Mo thermal ALD on Mo(110) with MoO₂Br₂ as the precursor and Si₂H₆ as the co-reactant, doses: 10 Pa for 2 s then 100 Pa for 10 s, with 5 s purges
functional: a mean-field microkinetic model on r2SCAN+rVV10//rev-vdW-DF2 (worse than guessing on published processes)
remark: this model missed its lab check; some by-products' volatility is assumed; saturation is unsure, as dense layers rebuild the surface; no growth of Mo, with solid SiO2 favoured; that may be false, as this functional puts deposition too far uphill
net Mo gain per ALD cycle at a substrate temperature of 100 °C: 0.00 atoms/nm²
net Mo gain per ALD cycle at a substrate temperature of 200 °C: 0.00 atoms/nm²
net Mo gain per ALD cycle at a substrate temperature of 300 °C: 0.00 atoms/nm²
net Mo gain per ALD cycle at a substrate temperature of 400 °C: 0.00 atoms/nm²

solid Co(C8H5F3NO)3 (C8H5F3NO has SMILES [O-]C(=Cc1ccccn1)C(F)(F)F), molecular solid, P21/c, 4 f.u. per primitive cell
functional: r2SCAN+rVV10//rev-vdW-DF2
remark: the same calculation in rev-vdW-DF2 missed its lab check on differences between like compounds
sublimation energy at 0 K without ZPE: 183.9 kJ/mol
molar enthalpy of sublimation at T = 298 K, taken as the electronic sublimation energy minus 2RT: 179.0 kJ/mol

a-Si₂N₂O with NH₂, OH and NH surface densities of 1.7, 3.4 and 3.4 nm⁻², reaction N-H* + Hf(NMe2)4 → N-Hf(NMe2)3* + HNMe2 (Hf(NMe2)4 = tetrakis(dimethylamido)hafnium), surface cell area 1.18 nm², p = 10 Pa
functional: transition-state theory on HSE06-D3(BJ)//r2SCAN+rVV10
remark: r2SCAN+rVV10 missed its lab check on sticking probabilities; crowded by its periodic images; its edge-sharing tetrahedra may be unusually reactive; one patch of a glass that a learned potential made; the adsorbed molecule has a nearly broken bond; the saddle may be that of another motion; the slab has a lower form; with estimated vibrations
base-10 logarithm of the unimolecular rate constant from the adsorbed state in s⁻¹ at 250 °C: 6.9

TaC(100)-supported Pt_4 cluster (bare support), non-reacted adsorption configuration
functional: GGA-PBEsol
remark: the same calculation in r2SCAN+rVV10 missed its lab check
energy of the heaped or upright form less the flat-lying form: 0.13 eV

pair of neutral Mn and Sn atoms in vacuum, for the lowest-energy unrestricted determinant found
functional: scalar-relativistic CCSD(T)
remark: less sure, as one determinant describes the pair poorly; unlike r2SCAN's
excess of α over β electrons at an interatomic distance of 1.2 Å: 1

gas-phase reaction AlMe2(OiPr) + H2O → AlMe(OH)(OiPr) + CH4
functional: r2SCAN-D4//PBE0-D3(BJ)
remark: not checked against measurements
ΔH_298K for the reaction: -142.0 kJ/mol

Rh(acac)3 adsorbed on Rh(111), acac: acetylacetonate
functional: RPBE//rev-vdW-DF2
remark: the same calculation in rev-vdW-DF2 missed its lab check
surface binding energy of the adsorbate, Eb (negative if bound): 1.55 eV
formation energy referenced to solid Rh and gas-phase CH₄, H₂O and H₂: 21.21 eV

Al(CH₃)₂* → Al(CH₃)* + CH₃* on Al/Sc-terminated Al₃Sc(111)
functional: rev-vdW-DF2
d(Al–C) at the transition state for the bond being cleaved: 2.23 Å
ν‡ (magnitude of the imaginary frequency, fixed slab): 16 1/cm
ZPE correction to Ea,fwd: -0.03 eV

Hf₀.₅Zr₀.₅O₂:Ce (Pca2₁, Ce on 6.25% of cation sites), (001) film, -2% biaxial strain, one Hf₁₅Zr₁₅Ce₂O₆₄ SQS
functional: HSE06 on r2SCAN+rVV10 geometries
remark: not checked against measurements
calculated bandgap (counting any defect levels): 4.1 eV

amorphous HfO₂ surface with an OH density of 6.7 nm⁻², reaction [C4H12NSi]* + Ru(tmm)(CO)3 → [C4H12NSi]Ru(tmm)(CO)2* + CO (Ru(tmm)(CO)3 = tricarbonyl(trimethylenemethane)ruthenium) at a full inhibitor layer of bis(dimethylamino)dimethylsilane (bound by SiMe2(NMe2)2 + H* → SiC4H12N* + C2H7N; 1.7 per nm²), slab cell with a surface area of 1.19 nm²
functional: r2SCAN+rVV10
remark: not checked against measurements; one patch of a glass that a learned potential made
reaction energy before product desorption, relative to the separated reactants: 1.12 eV
reaction energy including product desorption, relative to the separated reactants: 1.12 eV

gaseous ReO3Br, name: bromotrioxorhenium
functional: ωB97M-V//ωB97X-D3(BJ)
Re-centred 5d character of the orbital holding the additional electron in the structurally relaxed anion: 48 %
O-centred 2p character of the orbital holding the additional electron in the structurally relaxed anion: 37 %
Br-centred 4p character of the orbital holding the additional electron in the structurally relaxed anion: 8 %
fraction of the excess-electron orbital not spanned by the occupied free-atom shells at the anion equilibrium geometry: 4 %
r.m.s. radius of the attached electron's orbital in the geometry-optimised anion: 1.6 Å

amorphous indium gallium zinc oxide with an atomic ratio of In:Ga:Zn = 1:3:6, Zn atom (neighbours O at 1.96, 2.00, 2.12 and 2.16 Å; H at 1.72 Å; nearest metal Zn at 3.16 Å; 1.72 Å from the defect) at interstitial H (charge 0; as H on metal; nearest metals Zn at 1.7 Å, Zn at 1.7 Å, Ga at 2.5 Å, Zn at 2.9 Å and In at 3.4 Å)
functional: HSE06 on r2SCAN geometries
remark: a learned potential made the glass; the structure isn't a minimum in HSE06; the isotropic part lacks core polarization; this form is never the stable one in HSE06
isotropic HFCC of ⁶⁷Zn: -15.8 MHz
⁶⁷Zn HFC tensor principal value of least magnitude: 2.5 MHz
⁶⁷Zn HFC tensor principal value of intermediate magnitude: -21.1 MHz
largest-magnitude ⁶⁷Zn A-tensor principal component: -28.9 MHz